Formula; Symmetry; Case; Functional; Remark; Result
Tl; Cmcm; -; LDA; -; "density of states N(E) averaged over approximately E_F ± 0.4 eV 0.430 states/eV per atom; Drude ħω_p (rms average over x, y and z) 7.835 eV; product of resistivity and electron mean free path, averaged over directions 10.73 10⁻¹⁶ Ω m²"
ordered ZnS0.5Se0.5; P3m1; neutral V_Se (site 2 of 3), pure-element reservoirs, 36-atom supercell; PBE+D2; doubtful: it includes the strain energy of another functional's geometry; defect formation enthalpy ΔH_f 3.5 eV